Simulation summary

hybrid DFT (HSE06) run on cubic indium monophosphide in No. 216, Ta at an interstitial site, using elemental reference phases for the atomic chemical potentials (remark: a lower state may be missing; an unsure finite-size correction; a hybrid suits this metal reservoir poorly; not checked against measurements) finished: formation energy in the +5 charge state with the Fermi level at the valence band maximum = 0.78 eV
hybrid DFT (HSE06) run on o-hafnium(IV) oxide in No. 29, W-on-Hf substitution, using elemental reference phases for the atomic chemical potentials (remark: a hybrid suits this metal reservoir poorly; not checked against measurements) finished: formation energy in the -3 charge state with the Fermi level at the valence band maximum = 21.42 eV, formation energy in the -4 charge state with the Fermi level at the valence band maximum = 26.82 eV
r2SCAN with HSE06 band edges + a hydrogenic model with r2SCAN's band mass run on zinc-blende GaP in F-43m, Mg on Ga's site, in the growth that favours it most, with chemical potentials relative to the elements of -1.25 eV for Mg and -0.86 eV for Ga (remark: not checked against measurements) finished: formation energy in the 0 charge state with the Fermi level at the valence band maximum = 1.52 eV
r2SCAN with HSE06 band edges run on ZrO2 in P42/nmc, Mg on Zr's site, in the growth that favours it most, with chemical potentials relative to the elements of -4.85 eV for Mg and -8.96 eV for Zr (remark: not checked against measurements) finished: formation energy in the +2 charge state with the Fermi level at the valence band maximum = 1.12 eV, formation energy in the +1 charge state with the Fermi level at the valence band maximum = 2.03 eV, formation energy in the 0 charge state with the Fermi level at the valence band maximum = 2.80 eV, formation energy in the -1 charge state with the Fermi level at the valence band maximum = 4.86 eV, formation energy in the -2 charge state with the Fermi level at the valence band maximum = 5.90 eV, E_form (EF at midgap) = 0.19 eV
r2SCAN with HSE06 band edges + a polaron self-interaction correction run on monoclinic InAl7N8 in No. 8, Be-on-Al substitution, ordered alloy, Wyckoff position 4b coordinated by 4 N atoms at 1.89 Å on average, with Be and Al chemical potentials of -1.89 and -3.06 eV referenced to the pure elements (remark: not checked against measurements) finished: formation energy in the 0 charge state with the Fermi level at the valence band maximum = 2.04 eV
r2SCAN+rVV10 with HSE06 band edges run on greenockite (cadmium monosulfide), O-on-S substitution, optimal growth conditions for doping, O at -1.98 eV and S at -0.92 eV on a chemical-potential scale where the pure elements are 0 (remark: the defect may not keep this charge in a larger cell; not checked against measurements) finished: formation energy in the -1 charge state with the Fermi level at the valence band maximum = 3.57 eV
r2SCAN with HSE06 band edges run on rhombohedral yttrium oxide fluoride in No. 166, W-on-Y substitution, optimal growth conditions for doping, W at 0 eV and Y at -4.87 eV on a chemical-potential scale where the pure elements are 0 (remark: not checked against measurements) finished: formation energy in the +3 charge state with the Fermi level at the valence band maximum = -7.26 eV, formation energy in the +2 charge state with the Fermi level at the valence band maximum = -4.54 eV, formation energy in the +1 charge state with the Fermi level at the valence band maximum = -1.17 eV, formation energy in the 0 charge state with the Fermi level at the valence band maximum = 4.19 eV, formation energy in the -1 charge state with the Fermi level at the valence band maximum = 8.88 eV, formation energy in the -2 charge state with the Fermi level at the valence band maximum = 14.24 eV
r2SCAN with HSE06 band edges + a hydrogenic model with r2SCAN's band mass run on 4H-carborundum, Na at an interstitial site, under the most favourable growth conditions for the dopant, Δμ_Na = 0 eV relative to the elemental phase (remark: a lower state may be missing; not checked against measurements) finished: formation energy in the 0 charge state with the Fermi level at the valence band maximum = 7.00 eV
r2SCAN with HSE06 band edges run on beta-Si3N4 in P63/m, interstitial Ar, in the growth that favours it most, with chemical potentials relative to the elements of 0 eV for Ar (remark: a lower state may be missing; not checked against measurements) finished: formation energy in the 0 charge state with the Fermi level at the valence band maximum = 3.50 eV, E_form (EF at midgap) = 3.50 eV
r2SCAN with HSE06 band edges run on monoclinic gallium sesquioxide, As at an interstitial site, under the most favourable growth conditions for the dopant, Δμ_As = 0 eV relative to the elemental phase (remark: a lower state may be missing; an unsure finite-size correction; not checked against measurements) finished: formation energy in the +5 charge state with the Fermi level at the valence band maximum = -6.83 eV, formation energy in the +4 charge state with the Fermi level at the valence band maximum = -4.04 eV, formation energy in the +3 charge state with the Fermi level at the valence band maximum = -3.10 eV, E_form (EF at midgap) = 3.19 eV
hybrid DFT (HSE06) run on bixbyite yttrium sesquioxide, Pt at an interstitial site, using elemental reference phases for the atomic chemical potentials (remark: a lower state may be missing; a hybrid suits this metal reservoir poorly; not checked against measurements) finished: formation energy in the -2 charge state with the Fermi level at the valence band maximum = 11.87 eV, formation energy in the -3 charge state with the Fermi level at the valence band maximum = 17.43 eV
r2SCAN with HSE06 band edges run on B-Nb2O5 in C2/c, interstitial H, in the growth that favours it most, with chemical potentials relative to the elements of -0.71 eV for H (remark: a lower state may be missing; not checked against measurements) finished: formation energy in the +1 charge state with the Fermi level at the valence band maximum = -2.52 eV, E_form (EF at midgap) = -0.49 eV
r2SCAN with HSE06 band edges run on diamond cubic elemental silicon, Pd at an interstitial site, under the most favourable growth conditions for the dopant, Δμ_Pd = -1.02 eV relative to the elemental phase (remark: a lower state may be missing; not checked against measurements) finished: formation energy in the +2 charge state with the Fermi level at the valence band maximum = 2.12 eV, formation energy in the 0 charge state with the Fermi level at the valence band maximum = 1.78 eV, E_form (EF at midgap) = 1.78 eV
r2SCAN with HSE06 band edges run on zinc-blende boron monophosphide, Hf-on-B substitution, optimal growth conditions for doping, Hf at -2.34 eV and B at -0.43 eV on a chemical-potential scale where the pure elements are 0 (remark: not converged with the cell's size; not checked against measurements) finished: formation energy in the +1 charge state with the Fermi level at the valence band maximum = 5.67 eV, formation energy in the 0 charge state with the Fermi level at the valence band maximum = 7.31 eV, E_form (EF at midgap) = 6.65 eV
r2SCAN with HSE06 band edges run on zinc-blende boron nitride, Na at an interstitial site, under the most favourable growth conditions for the dopant, Δμ_Na = 0 eV relative to the elemental phase (remark: a lower state may be missing; not checked against measurements) finished: formation energy in the +1 charge state with the Fermi level at the valence band maximum = 10.52 eV, formation energy in the 0 charge state with the Fermi level at the valence band maximum = 15.30 eV, E_form (EF at midgap) = 13.42 eV
r2SCAN with HSE06 band edges run on zinc-blende GeSi, Ta-on-Si substitution, optimal growth conditions for doping, Ta at -1.38 eV and Si at 0 eV on a chemical-potential scale where the pure elements are 0 (remark: not checked against measurements) finished: formation energy in the 0 charge state with the Fermi level at the valence band maximum = 5.05 eV, formation energy in the -1 charge state with the Fermi level at the valence band maximum = 5.84 eV, E_form (EF at midgap) = 5.05 eV
r2SCAN with HSE06 band edges run on fluorite calcium difluoride, O-on-F substitution, optimal growth conditions for doping, O at -1.1 eV and F at -3.7 eV on a chemical-potential scale where the pure elements are 0 (remark: not checked against measurements) finished: formation energy in the +2 charge state with the Fermi level at the valence band maximum = -1.03 eV, formation energy in the +1 charge state with the Fermi level at the valence band maximum = -0.35 eV, formation energy in the 0 charge state with the Fermi level at the valence band maximum = 1.71 eV, formation energy in the -1 charge state with the Fermi level at the valence band maximum = 5.88 eV, E_form (EF at midgap) = 1.16 eV
r2SCAN with HSE06 band edges run on rhombohedral ZnInGaO4 (IGZO) in No. 160, B-on-O substitution, Wyckoff 3a site with 3 Ga neighbours, mean distance 1.91 Å, under the most favourable growth conditions, Δμ_B = -2.19 eV and Δμ_O = -3.07 eV relative to the elemental phases (remark: a lower state may be missing; not checked against measurements) finished: formation energy in the +3 charge state with the Fermi level at the valence band maximum = -3.49 eV, E_form (EF at midgap) = 1.05 eV
r2SCAN with HSE06 band edges + a polaron self-interaction correction run on sinoite (disilicon dinitride oxide), Cd-on-Si substitution, optimal growth conditions for doping, Cd at 0 eV and Si at -1.69 eV on a chemical-potential scale where the pure elements are 0 (remark: not converged with the cell's size; not checked against measurements) finished: formation energy in the -1 charge state with the Fermi level at the valence band maximum = 8.83 eV
r2SCAN with HSE06 band edges run on GeSi3 in P-4m2, Ca on Si's site, an ordered alloy, on the 2g site with 2 Si + 2 Ge neighbours at a mean 2.38 Å, in the growth that favours it most, with chemical potentials relative to the elements of -1.65 eV for Ca and 0 eV for Si (remark: not converged with the cell's size; not checked against measurements) finished: formation energy in the -1 charge state with the Fermi level at the valence band maximum = 4.84 eV, formation energy in the -2 charge state with the Fermi level at the valence band maximum = 5.67 eV
r2SCAN+rVV10 with HSE06 band edges run on triclinic Ge4Se3S in No. 2, Cl at an interstitial site, ordered phase of the alloy, optimal growth conditions for incorporation, Cl chemical potential -1.44 eV relative to its elemental reference (remark: a lower state may be missing; not converged with the cell's size; not checked against measurements) finished: formation energy in the +1 charge state with the Fermi level at the valence band maximum = 0.93 eV, formation energy in the 0 charge state with the Fermi level at the valence band maximum = 1.67 eV, formation energy in the -1 charge state with the Fermi level at the valence band maximum = 2.12 eV, E_form (EF at midgap) = 1.39 eV
r2SCAN with HSE06 band edges + a hydrogenic model with r2SCAN's band mass run on wurtzite gallium mononitride in No. 186, Mg at an interstitial site, under the most favourable growth conditions for the dopant, Δμ_Mg = -0.67 eV relative to the elemental phase (remark: a lower state may be missing; not checked against measurements) finished: formation energy in the +1 charge state with the Fermi level at the valence band maximum = 2.82 eV, formation energy in the 0 charge state with the Fermi level at the valence band maximum = 6.01 eV
r2SCAN with HSE06 band edges run on monoclinic YAl3N4 in No. 8, As-on-Al substitution, ordered alloy, 2a site coordinated by 4 N at an average distance of 1.96 Å, under the growth conditions most favorable for this defect, Δμ_As = -0.75 eV and Δμ_Al = -2.23 eV relative to the elemental phases (remark: the host itself is unstable; the chemical potentials are unsure; not checked against measurements) finished: formation energy in the +2 charge state with the Fermi level at the valence band maximum = -1.01 eV, formation energy in the +1 charge state with the Fermi level at the valence band maximum = 1.14 eV, formation energy in the 0 charge state with the Fermi level at the valence band maximum = 2.75 eV, formation energy in the -1 charge state with the Fermi level at the valence band maximum = 5.98 eV, formation energy in the -2 charge state with the Fermi level at the valence band maximum = 8.56 eV, formation energy in the -3 charge state with the Fermi level at the valence band maximum = 12.10 eV
r2SCAN with HSE06 band edges run on cubic C (carbon) in No. 227, Pt at an interstitial site, under the most favourable growth conditions for the dopant, Δμ_Pt = 0 eV relative to the elemental phase (remark: a lower state may be missing; not converged with the cell's size; not checked against measurements) finished: formation energy in the +1 charge state with the Fermi level at the valence band maximum = 21.18 eV, formation energy in the 0 charge state with the Fermi level at the valence band maximum = 23.20 eV, formation energy in the -1 charge state with the Fermi level at the valence band maximum = 26.51 eV, formation energy in the -2 charge state with the Fermi level at the valence band maximum = 31.60 eV, E_form (EF at midgap) = 23.20 eV
r2SCAN with HSE06 band edges run on zinc-blende gallium monoarsenide, Sb-on-As substitution, optimal growth conditions for doping, Sb at 0 eV and As at -0.43 eV on a chemical-potential scale where the pure elements are 0 (remark: not checked against measurements) finished: formation energy in the 0 charge state with the Fermi level at the valence band maximum = 0.25 eV, E_form (EF at midgap) = 0.25 eV
r2SCAN with HSE06 band edges run on rhombohedral Pb2ZrTiO6 (lead zirconate titanate 50/50) in No. 160, Zn-on-Zr substitution, optimal growth conditions for doping, Zn at -2.18 eV and Zr at -9.04 eV on a chemical-potential scale where the pure elements are 0 (remark: not checked against measurements) finished: formation energy in the -2 charge state with the Fermi level at the valence band maximum = 3.36 eV, E_form (EF at midgap) = -0.52 eV
r2SCAN with HSE06 band edges + a polaron self-interaction correction run on rutile (titanium(IV) oxide), Br-on-O substitution, optimal growth conditions for doping, Br at -1.1 eV and O at -3.71 eV on a chemical-potential scale where the pure elements are 0 (remark: not converged with the cell's size; not checked against measurements) finished: formation energy in the 0 charge state with the Fermi level at the valence band maximum = 3.37 eV
r2SCAN+rVV10 with HSE06 band edges run on 2H-moly disulfide in No. 194, Li at an interstitial site, under the most favourable growth conditions for the dopant, Δμ_Li = -1.65 eV relative to the elemental phase (remark: a lower state may be missing; not checked against measurements) finished: formation energy in the +1 charge state with the Fermi level at the valence band maximum = -0.29 eV, E_form (EF at midgap) = 0.45 eV
hybrid DFT (HSE06) run on monoclinic GaAl7N8 in No. 8, Co at an interstitial site, ordered compound, μi set to the pure elements (remark: a lower state may be missing; a hybrid suits this metal reservoir poorly; not checked against measurements) finished: formation energy in the -1 charge state with the Fermi level at the valence band maximum = 10.16 eV
r2SCAN+rVV10 with HSE06 band edges run on 2H-WS2 in P63/mmc, Sc on W's site, in the growth that favours it most, with chemical potentials relative to the elements of -5.54 eV for Sc and -2.74 eV for W (remark: not checked against measurements) finished: formation energy in the 0 charge state with the Fermi level at the valence band maximum = 2.71 eV, formation energy in the -1 charge state with the Fermi level at the valence band maximum = 2.83 eV, formation energy in the -2 charge state with the Fermi level at the valence band maximum = 3.83 eV, E_form (EF at midgap) = 2.04 eV
r2SCAN+rVV10 with HSE06 band edges run on cubic In3AlAs4 in No. 215, Sn-on-In substitution, ordered alloy, under the most favorable growth conditions for the defect, Δμ_Sn = -0.18 eV and Δμ_In = -0.72 eV relative to the elemental phases (remark: not checked against measurements) finished: formation energy in the +1 charge state with the Fermi level at the valence band maximum = -0.65 eV, E_form (EF at midgap) = -0.13 eV
r2SCAN with HSE06 band edges run on cuprite red copper oxide, Ba-on-Cu substitution, optimal growth conditions for doping, Ba at -4.32 eV and Cu at 0 eV on a chemical-potential scale where the pure elements are 0 (remark: not converged with the cell's size; not checked against measurements) finished: formation energy in the +1 charge state with the Fermi level at the valence band maximum = 0.69 eV, E_form (EF at midgap) = 1.70 eV